{"formula": "ZnMn3Al8O16 (zinc manganese aluminum oxide)", "sg": "P-4m2", "xc": "r2SCAN+U", "remark": "the magnetic order is undecided", "highest magnetic moment on any atom [Bohr magnetons]": 4.02, "μ_0M_s [T]": 0.21, "lowest energy among non-FM spin configurations, referenced to FM [meV per magnetic atom]": -19}